{"formula": "Bi5SiS5", "sg": "C2/m", "xc": "DFT (PBEsol)", "average DOS within approximately ±0.4 eV of the Fermi level [states/eV per atom]": 0.357}
{"formula": "trigonal Sr2ZnO3", "sg": "P-3m1", "xc": "SevenNet-0+D3(BJ) (machine-learned potential)", "remark": "without LO-TO splitting", "maximum zone-center phonon frequency (no LO-TO splitting) [cm-1]": 451}
{"formula": "AgIn2F7", "sg": "R-3m", "case": "-0.75% uniaxial strain along [0001]", "xc": "HSE06 hybrid DFT", "average volume per atom [A^3/atom]": 13.5}
{"formula": "Cu3Al5", "sg": "C2/m", "xc": "PET-OMat-S (machine-learned potential)", "average volume per atom [A^3/atom]": 14.3}